DFT results

r²SCAN+rVV10 predicts that the 12-cation-layer free-standing (11-20) slab of hexagonal wurtzite AlN (P63mc) (without adsorbed species) (remark: not checked against measurements) has a mean bond length of N bound to 3 cations (at the surface) of 1.81 Å and a mean Bader charge of N bound to 3 cations (at the surface) of -2.34 e.